{"formula": "amorphous Al2O3-Nb2O5-HfO2 (molar ratio 34.6:22.8:42.5)", "xc": "r2SCAN+rVV10", "remark": "a learned potential made the glass", "constant-volume specific heat (harmonic approximation, 100 K) [J/(g K)]": 0.159, "constant-volume specific heat (harmonic approximation, 150 K) [J/(g K)]": 0.252, "constant-volume specific heat (harmonic approximation, 200 K) [J/(g K)]": 0.329, "constant-volume specific heat (harmonic approximation, 250 K) [J/(g K)]": 0.390, "constant-volume specific heat (harmonic approximation, 300 K) [J/(g K)]": 0.437, "constant-volume specific heat (harmonic approximation, 400 K) [J/(g K)]": 0.499}
{"formula": "amorphous BaO-ZrO2-TeO2 (molar ratio 34:8:58)", "xc": "r2SCAN+rVV10", "remark": "a learned potential made the glass", "constant-volume specific heat (harmonic approximation, 100 K) [J/(g K)]": 0.194, "constant-volume specific heat (harmonic approximation, 150 K) [J/(g K)]": 0.252, "constant-volume specific heat (harmonic approximation, 200 K) [J/(g K)]": 0.294, "constant-volume specific heat (harmonic approximation, 250 K) [J/(g K)]": 0.324, "constant-volume specific heat (harmonic approximation, 300 K) [J/(g K)]": 0.347, "constant-volume specific heat (harmonic approximation, 400 K) [J/(g K)]": 0.376}
{"formula": "amorphous Se42Ge30Te28", "xc": "r2SCAN+rVV10", "remark": "a learned potential made the glass", "constant-volume specific heat (harmonic approximation, 100 K) [J/(g K)]": 0.197, "constant-volume specific heat (harmonic approximation, 150 K) [J/(g K)]": 0.232, "constant-volume specific heat (harmonic approximation, 200 K) [J/(g K)]": 0.248, "constant-volume specific heat (harmonic approximation, 250 K) [J/(g K)]": 0.257, "constant-volume specific heat (harmonic approximation, 300 K) [J/(g K)]": 0.262, "constant-volume specific heat (harmonic approximation, 400 K) [J/(g K)]": 0.268}
{"formula": "amorphous Se43Sb34As23", "xc": "r2SCAN+rVV10", "remark": "a learned potential made the glass", "constant-volume specific heat (harmonic approximation, 500 K) [J/(g K)]": 0.266, "constant-volume specific heat (harmonic approximation, 600 K) [J/(g K)]": 0.267}
{"formula": "amorphous Sb27Se73", "xc": "r2SCAN+rVV10", "remark": "a learned potential made the glass", "constant-volume specific heat (harmonic approximation, 100 K) [J/(g K)]": 0.209, "constant-volume specific heat (harmonic approximation, 150 K) [J/(g K)]": 0.240, "constant-volume specific heat (harmonic approximation, 200 K) [J/(g K)]": 0.254, "constant-volume specific heat (harmonic approximation, 250 K) [J/(g K)]": 0.261, "constant-volume specific heat (harmonic approximation, 300 K) [J/(g K)]": 0.266, "constant-volume specific heat (harmonic approximation, 400 K) [J/(g K)]": 0.270}
{"formula": "amorphous Si48Al32Y20 oxide", "xc": "r2SCAN+rVV10", "remark": "a learned potential made the glass", "constant-volume specific heat (harmonic approximation, 500 K) [J/(g K)]": 0.825, "constant-volume specific heat (harmonic approximation, 600 K) [J/(g K)]": 0.871}
{"formula": "amorphous Te51Si23Sb21Ag5", "xc": "r2SCAN+rVV10", "remark": "a learned potential made the glass", "constant-volume specific heat (harmonic approximation, 500 K) [J/(g K)]": 0.238, "constant-volume specific heat (harmonic approximation, 600 K) [J/(g K)]": 0.240}
{"formula": "amorphous Sb50Te38Ga12", "xc": "r2SCAN+rVV10", "remark": "a learned potential made the glass", "constant-volume specific heat (harmonic approximation, 500 K) [J/(g K)]": 0.210, "constant-volume specific heat (harmonic approximation, 600 K) [J/(g K)]": 0.210}
{"formula": "amorphous TiO2-ZrO2-Y2O3-Lu2O3 (molar ratio 45.8:33.7:12.7:7.8)", "xc": "r2SCAN+rVV10", "remark": "a learned potential made the glass", "constant-volume specific heat (harmonic approximation, 100 K) [J/(g K)]": 0.182, "constant-volume specific heat (harmonic approximation, 150 K) [J/(g K)]": 0.285, "constant-volume specific heat (harmonic approximation, 200 K) [J/(g K)]": 0.365, "constant-volume specific heat (harmonic approximation, 250 K) [J/(g K)]": 0.424, "constant-volume specific heat (harmonic approximation, 300 K) [J/(g K)]": 0.466, "constant-volume specific heat (harmonic approximation, 400 K) [J/(g K)]": 0.520}
{"formula": "amorphous Se49Ge25Ga20As6", "xc": "r2SCAN+rVV10", "remark": "a learned potential made the glass", "constant-volume specific heat (harmonic approximation, 500 K) [J/(g K)]": 0.325, "constant-volume specific heat (harmonic approximation, 600 K) [J/(g K)]": 0.327}
{"formula": "amorphous In2O3-WO3-MgO (molar ratio 55:24.8:20.2)", "xc": "r2SCAN+rVV10", "remark": "a learned potential made the glass", "constant-volume specific heat (harmonic approximation, 100 K) [J/(g K)]": 0.164, "constant-volume specific heat (harmonic approximation, 150 K) [J/(g K)]": 0.238, "constant-volume specific heat (harmonic approximation, 200 K) [J/(g K)]": 0.295, "constant-volume specific heat (harmonic approximation, 250 K) [J/(g K)]": 0.336, "constant-volume specific heat (harmonic approximation, 300 K) [J/(g K)]": 0.366, "constant-volume specific heat (harmonic approximation, 400 K) [J/(g K)]": 0.404}
{"formula": "amorphous Si60La24Al16 oxide", "xc": "r2SCAN+rVV10", "remark": "a learned potential made the glass", "constant-volume specific heat (harmonic approximation, 500 K) [J/(g K)]": 0.689, "constant-volume specific heat (harmonic approximation, 600 K) [J/(g K)]": 0.727}
{"formula": "amorphous Ta2O5-La2O3 (molar ratio 57:43)", "xc": "r2SCAN+rVV10", "remark": "a learned potential made the glass", "constant-volume specific heat (harmonic approximation, 500 K) [J/(g K)]": 0.351, "constant-volume specific heat (harmonic approximation, 600 K) [J/(g K)]": 0.362}
{"formula": "amorphous Zr54Ni21Cu17Si8", "xc": "DFT (r2SCAN)", "remark": "a learned potential made the glass", "constant-volume specific heat (harmonic approximation, 500 K) [J/(g K)]": 0.327, "constant-volume specific heat (harmonic approximation, 600 K) [J/(g K)]": 0.329}
{"formula": "amorphous Ge25Se75", "xc": "r2SCAN+rVV10", "remark": "a learned potential made the glass", "constant-volume specific heat (harmonic approximation, 500 K) [J/(g K)]": 0.315, "constant-volume specific heat (harmonic approximation, 600 K) [J/(g K)]": 0.317}
{"formula": "amorphous S57Ag20Ge12Si11", "xc": "r2SCAN+rVV10", "remark": "a learned potential made the glass", "constant-volume specific heat (harmonic approximation, 100 K) [J/(g K)]": 0.262, "constant-volume specific heat (harmonic approximation, 150 K) [J/(g K)]": 0.334, "constant-volume specific heat (harmonic approximation, 200 K) [J/(g K)]": 0.380, "constant-volume specific heat (harmonic approximation, 250 K) [J/(g K)]": 0.409, "constant-volume specific heat (harmonic approximation, 300 K) [J/(g K)]": 0.427, "constant-volume specific heat (harmonic approximation, 400 K) [J/(g K)]": 0.449}
{"formula": "amorphous SiO1.61N0.26", "xc": "r2SCAN+rVV10", "remark": "a learned potential made the glass; the cells have voids", "constant-volume specific heat (harmonic approximation, 500 K) [J/(g K)]": 0.967, "constant-volume specific heat (harmonic approximation, 600 K) [J/(g K)]": 1.03}
{"formula": "amorphous Ge41Se28S24Sb7", "xc": "r2SCAN+rVV10", "remark": "a learned potential made the glass", "constant-volume specific heat (harmonic approximation, 100 K) [J/(g K)]": 0.237, "constant-volume specific heat (harmonic approximation, 150 K) [J/(g K)]": 0.290, "constant-volume specific heat (harmonic approximation, 200 K) [J/(g K)]": 0.318, "constant-volume specific heat (harmonic approximation, 250 K) [J/(g K)]": 0.333, "constant-volume specific heat (harmonic approximation, 300 K) [J/(g K)]": 0.342, "constant-volume specific heat (harmonic approximation, 400 K) [J/(g K)]": 0.352}
{"formula": "amorphous Si0.5La0.39Zr0.11O1.31N0.33", "xc": "r2SCAN+rVV10", "remark": "a learned potential made the glass", "constant-volume specific heat (harmonic approximation, 500 K) [J/(g K)]": 0.538, "constant-volume specific heat (harmonic approximation, 600 K) [J/(g K)]": 0.563}
{"formula": "amorphous Si (ρ = 2.285 g/cm³)", "xc": "r2SCAN+rVV10", "remark": "a learned potential made the glass", "constant-volume specific heat (harmonic approximation, 500 K) [J/(g K)]": 0.821, "constant-volume specific heat (harmonic approximation, 600 K) [J/(g K)]": 0.840}
{"formula": "amorphous Ta2O5-SiO2 (molar ratio 37.9:62.1)", "xc": "r2SCAN+rVV10", "remark": "a learned potential made the glass", "constant-volume specific heat (harmonic approximation, 100 K) [J/(g K)]": 0.152, "constant-volume specific heat (harmonic approximation, 150 K) [J/(g K)]": 0.226, "constant-volume specific heat (harmonic approximation, 200 K) [J/(g K)]": 0.285, "constant-volume specific heat (harmonic approximation, 250 K) [J/(g K)]": 0.333, "constant-volume specific heat (harmonic approximation, 300 K) [J/(g K)]": 0.371, "constant-volume specific heat (harmonic approximation, 400 K) [J/(g K)]": 0.425}
{"formula": "amorphous ZrO2-doped Ta2O5 (23 mol% ZrO2)", "xc": "r2SCAN+rVV10", "remark": "a learned potential made the glass", "constant-volume specific heat (harmonic approximation, 100 K) [J/(g K)]": 0.132, "constant-volume specific heat (harmonic approximation, 150 K) [J/(g K)]": 0.194, "constant-volume specific heat (harmonic approximation, 200 K) [J/(g K)]": 0.241, "constant-volume specific heat (harmonic approximation, 250 K) [J/(g K)]": 0.277, "constant-volume specific heat (harmonic approximation, 300 K) [J/(g K)]": 0.304, "constant-volume specific heat (harmonic approximation, 400 K) [J/(g K)]": 0.340}
{"formula": "amorphous La2O3-doped Ta2O5 (15 mol% La2O3)", "xc": "r2SCAN+rVV10", "remark": "a learned potential made the glass", "constant-volume specific heat (harmonic approximation, 100 K) [J/(g K)]": 0.134, "constant-volume specific heat (harmonic approximation, 150 K) [J/(g K)]": 0.191, "constant-volume specific heat (harmonic approximation, 200 K) [J/(g K)]": 0.236, "constant-volume specific heat (harmonic approximation, 250 K) [J/(g K)]": 0.269, "constant-volume specific heat (harmonic approximation, 300 K) [J/(g K)]": 0.295, "constant-volume specific heat (harmonic approximation, 400 K) [J/(g K)]": 0.328}
{"formula": "amorphous Zn0.63Sn0.26In0.11O1.315", "xc": "r2SCAN+rVV10", "remark": "a learned potential made the glass", "constant-volume specific heat (harmonic approximation, 100 K) [J/(g K)]": 0.199, "constant-volume specific heat (harmonic approximation, 150 K) [J/(g K)]": 0.286, "constant-volume specific heat (harmonic approximation, 200 K) [J/(g K)]": 0.351, "constant-volume specific heat (harmonic approximation, 250 K) [J/(g K)]": 0.398, "constant-volume specific heat (harmonic approximation, 300 K) [J/(g K)]": 0.432, "constant-volume specific heat (harmonic approximation, 400 K) [J/(g K)]": 0.474}
{"formula": "amorphous ZrO2-SiO2 (28 mol% SiO2, balance ZrO2)", "xc": "r2SCAN+rVV10", "remark": "a learned potential made the glass", "constant-volume specific heat (harmonic approximation, 500 K) [J/(g K)]": 0.612, "constant-volume specific heat (harmonic approximation, 600 K) [J/(g K)]": 0.637}
{"formula": "amorphous SnO2-In2O3-Al2O3 (molar ratio 81.7:14.2:4.1)", "xc": "r2SCAN+rVV10", "remark": "a learned potential made the glass", "constant-volume specific heat (harmonic approximation, 100 K) [J/(g K)]": 0.158, "constant-volume specific heat (harmonic approximation, 150 K) [J/(g K)]": 0.236, "constant-volume specific heat (harmonic approximation, 200 K) [J/(g K)]": 0.298, "constant-volume specific heat (harmonic approximation, 250 K) [J/(g K)]": 0.345, "constant-volume specific heat (harmonic approximation, 300 K) [J/(g K)]": 0.379, "constant-volume specific heat (harmonic approximation, 400 K) [J/(g K)]": 0.423}
{"formula": "amorphous Se58S29As13", "xc": "r2SCAN+rVV10", "remark": "a learned potential made the glass", "constant-volume specific heat (harmonic approximation, 500 K) [J/(g K)]": 0.374, "constant-volume specific heat (harmonic approximation, 600 K) [J/(g K)]": 0.377}
{"formula": "amorphous B35C57Si8 (ρ = 2.946 g/cm³)", "xc": "r2SCAN+rVV10", "remark": "a learned potential made the glass; the glass is under strong stress", "constant-volume specific heat (harmonic approximation, 500 K) [J/(g K)]": 1.31, "constant-volume specific heat (harmonic approximation, 600 K) [J/(g K)]": 1.46}
{"formula": "amorphous Se78In14Sn8", "xc": "r2SCAN+rVV10", "remark": "a learned potential made the glass", "constant-volume specific heat (harmonic approximation, 500 K) [J/(g K)]": 0.282, "constant-volume specific heat (harmonic approximation, 600 K) [J/(g K)]": 0.283}
{"formula": "amorphous B2O3-Al2O3-BaO (molar ratio 35.3:32.8:31.9)", "xc": "r2SCAN+rVV10", "remark": "a learned potential made the glass", "constant-volume specific heat (harmonic approximation, 500 K) [J/(g K)]": 0.745, "constant-volume specific heat (harmonic approximation, 600 K) [J/(g K)]": 0.790}
{"formula": "amorphous Si73Al27 oxynitride with 63% N", "xc": "r2SCAN+rVV10", "remark": "a learned potential made the glass", "constant-volume specific heat (harmonic approximation, 500 K) [J/(g K)]": 0.971, "constant-volume specific heat (harmonic approximation, 600 K) [J/(g K)]": 1.04}
{"formula": "amorphous SiO2-Al2O3-ZrO2 (molar ratio 67.1:22:11)", "xc": "r2SCAN+rVV10", "remark": "a learned potential made the glass", "constant-volume specific heat (harmonic approximation, 100 K) [J/(g K)]": 0.246, "constant-volume specific heat (harmonic approximation, 150 K) [J/(g K)]": 0.393, "constant-volume specific heat (harmonic approximation, 200 K) [J/(g K)]": 0.516, "constant-volume specific heat (harmonic approximation, 250 K) [J/(g K)]": 0.618, "constant-volume specific heat (harmonic approximation, 300 K) [J/(g K)]": 0.702, "constant-volume specific heat (harmonic approximation, 400 K) [J/(g K)]": 0.826}